Computed values

formula & symmetry & case & theory & remark & result \\
\hline
CdSe$_4$Zn$_3$ & P$\bar{4}$3m & substitutional lithium on the zinc site, in the growth environment that most promotes this defect & r2SCAN with HSE06 band edges & further charges may be stable & formation energy with the Fermi level at midgap 0.08 eV \\
(0001) Al$_7$Au$_3$Ca surface & R$\bar{3}$c & terminated by half a layer of Ca over 3 Al & r2SCAN & - & surface energy γ 1.37 J/m2 \\
Sr3YCoO6 & R-3c & (01-12) surface, ending in half a plane of Co over O, from the bulk band edges & r2SCAN+U & - & IP 4.62 eV \\
ordered CdTe$_{0.5}$Se$_{0.25}$S$_{0.25}$ & #121 & substitutional samarium on the cadmium site (Sm$_{Cd}$) & r2SCAN+rVV10 with HSE06 band edges & 4f levels left out & (+1/0) donor level above the valence band 1.36 eV; (+1/0) donor level below the conduction band 0.01 eV \\
(100) trirutile cobalt antimonate surface & - & terminated by 3 O over CoSb$_2$ & r2SCAN+U & - & surface energy γ 1.43 J/m2 \\
(110) Be$_2$SSe surface & I$\bar{4}$2d & terminated by Be2SSe over Be2SSe & r2SCAN & - & surface energy γ 0.62 J/m2 \\
MnTe$_2$ (manganese ditelluride) & Pnnm & (110)-oriented surface, terminated by Te over Te and 2 Mn & r2SCAN & - & on-site magnetic moment μ of the outermost Mn atoms 4.07 Bohr magnetons \\
Ba2Sn0.222Zr0.778O4 & I4/mmm & random alloy & r2SCAN & - & mean nearest-neighbour Sn–O distance 2.08 Å; mean nearest-neighbour Zr–O distance 2.10 Å \\
Sr2GdSbO6 & P21/c & (010) surface, ending in O over O and SrO & r2SCAN & - & surface energy γ 1.30 J/m2 \\
AgZnF3 & Pm-3m & (210) surface, ending in ZnF2 over AgF, from the bulk band edges & r2SCAN & - & CBM depth below vacuum 4.83 eV \\
AlSiP3 & Pnma & (100) surface, ending in 3 P over Al2Si2, from the bulk band edges & r2SCAN & - & IP 5.55 eV \\
(11$\bar{2}$0) Ca$_3$O$_6$Ru surface & R$\bar{3}$ & terminated by half a layer of O over Ca, 2 O, Ca, 2 O, 2 Ru, 2 O, Ca, 2 O, Ca, 2 O and 2 Ca & r2SCAN & - & vacuum work function 4.54 eV \\
BaMo$_3$O$_{10}$ (barium trimolybdate) & P2$_1$/c & (10$\bar{1}$)-oriented surface, terminated by 2 O over O, Mo, MoO, O, half a layer of O, Ba, O, Mo, 2 O, O, 2 O, O and Mo, pattern: 1 of 2 that end so & r2SCAN & - & E$_{SS}$ − E$_V$ (filled surface states) 0.41 eV; scalar surface stress ½ Tr f (positive if tensile) 0.3 N/m \\
monoclinic zirconium dioxide & P2$_1$/c & substitutional germanium on the zirconium site complexed with substitutional scandium on the zirconium site & HSE06 & - & binding energy for Fermi energy at mid-gap (energy cost of separating the pair) 0.10 eV; binding energy for Fermi energy at the conduction band edge (energy cost of separating the pair) -0.19 eV; binding energy for neutral pair from neutral constituents (energy cost of separating the pair) 0.47 eV \\
NbSiTe & P4/nmm & - & r2SCAN+rVV10 & - & theoretical E$_g$ (1L) 0.00 eV \\
Y$_2$(CN$_2$)$_3$ (yttrium carbodiimide) & R$\bar{3}$c & - & r2SCAN with HSE06 band edges & - & p-type doping limit above the VBM 2.13 eV; n-type doping limit below the CBM 0.61 eV \\
Hf5N2 & C2/c & (301) surface, ending in Hf5N2 over Hf5N2 & r2SCAN & - & scalar surface stress ½ Tr f (positive if tensile) 1.2 N/m \\
zinc-blende GaAs & F-43m & O on As's site next to Si on As's site & r2SCAN & the host may rearrange around O_As–Si_As(-2) & metastable (-1/-2) double acceptor level above the valence band 0.87 eV \\
SeTeZn$_2$ & I$\bar{4}$2d & substitutional nickel on the zinc site & r2SCAN+rVV10 with HSE06 band edges & - & PL FWHM (300 K, hole capture, initial charge -1) 0.22 eV \\
alpha-KHF2 & I4/mcm & H vacancy & r2SCAN with HSE06 band edges & - & number of unpaired electrons in the +1 charge state 0.00; number of unpaired electrons in the 0 charge state 1; number of unpaired electrons in the -1 charge state 0.00 \\
(01$\bar{1}$2) Ba$_2$O$_6$SrW surface & R$\bar{3}$ & terminated by O over 2 Ba and, on the other side, terminated by 2 O over SrW & r2SCAN & - & mean specific surface energy 0.88 J/m2; E$_{SS}$ − E$_V$ (filled surface states) 0.54 eV; average tensile surface stress (τ$_{11}$ + τ$_{22}$)/2 1.1 N/m \\
K$_2$Zn(H$_2$P$_2$O$_7$)$_2$·2H$_2$O & P$\bar{1}$ & substitutional manganese on the zinc site & DD-RSH-CAM & - & (+3/+2) triple donor level above the valence band 0.99 eV; (+3/+2) triple donor level below the conduction band 9.40 eV; (+2/+1) double donor level above the valence band 1.53 eV; (+2/+1) double donor level below the conduction band 8.86 eV; (+1/0) donor level above the valence band 3.95 eV; (+1/0) donor level below the conduction band 6.44 eV \\
Mg$_3$O$_4$Zn & Cmmm & native oxygen interstitial & r2SCAN with HSE06 band edges & - & E$_{ZPL}$ (hole capture, initial charge -2) 4.24 eV; structural relaxation energy after a defect of charge -2 captures a hole 1.84 eV; mean phonon energy E$_{ph}$ for capture of a hole by the -2 charge state 38 meV; HR factor S, lower limit (h⁺ capture, charge state -2) 48.0; classical hole capture barrier (q = -2) 0.77 eV; emission peak energy for radiative hole capture in charge state -2 2.39 eV \\
CaGeO3 & P-1 & interstitial Ca, in the growth that favours it most & r2SCAN with HSE06 band edges & - & defect formation energy at the valence band maximum (q = +2) -3.61 eV; defect formation energy at the valence band maximum (q = 0) 4.11 eV \\